Simulation summary

The reaction [C6H6N]* + Hf(OtBu)4 → OtBu* + [C6H6N]Hf(OtBu)3 (Hf(OtBu)4 = tetrakis(tert-butoxo)hafnium) at a full inhibitor layer of aniline (bound by aniline + OH* → C6H6N* + H2O; 4.2 per nm²), less one molecule per cell, on non-crystalline HfO₂ with 6.7 surface OH groups per square nanometer (1.19 nm² surface unit cell) was studied in r2SCAN+rVV10 (remark: not checked against measurements; an unconfirmed saddle; crowded by its periodic images; one patch of a glass that a learned potential made), where its transition-state energy relative to the adsorbed state equals 1.82 eV.